Simulation summary

La3Tl3Se2STe3 (Cm) / PBE0 (remark: doubtful: it includes the strain energy of another functional's geometry) / enthalpy of mixing ΔH_mix from the R3m end members LaTlSeTe and LaTlSTe: -0.178 meV atom⁻¹